Simulation summary

Compound  Space group  Theory  Calculated band gap [eV]  measured
delafossite CuO$_2$Y  R$\bar{3}$m, No. 166  TPSS  2.74  CuO2Y (phase not stated): optical gap 3.5 eV
Li2ScInO4  I-4m2  PBEsol  2.98  -